Calculated properties

the reaction IrH(PF3)4* + H* → Ir(PF3)4* + H2* on Si-terminated IrSi(011) (axes b < a < c)
functional: rev-vdW-DF2
breaking Ir-H bond distance at the TS: 2.14 Å
length of the forming H-H bond at the TS: 0.90 Å
magnitude of the imaginary frequency at the transition state in the rigid-slab approximation: 89 1/cm
net atomic Bader charges summed over the adsorbate in the transition state: -0.26 e
ΔZPE‡ (forward): -0.05 eV